Computed values

Compound; Space group; Case; Method; Cell volume per atom [Å³/atom]
SrCaTiSnO6; Pmmm; at 7.5 GPa; PET-OMAD-S+D3(BJ) (machine-learned potential); 11.7